Calculations on the reaction Hf(NEtMe)4 → Hf(NEtMe)3* + NEtMe* (Hf(NEtMe)4 = tetrakis(ethylmethylamido)hafnium) at a full inhibitor layer of 3-hexyne (bound by hexyne → C6H9* + ½ H2; 2.7 per nm²) on bare Cu(111) (1.48 nm² cell) with r²SCAN+rVV10 (remark: an unconfirmed saddle) yield a QTAIM charge of the reacting Cu atom at the transition state of 0.46 e, a QTAIM charge of the reacting Hf atom at the transition state of 2.37 e and a QTAIM charge of the reacting N atom at the transition state of -1.12 e.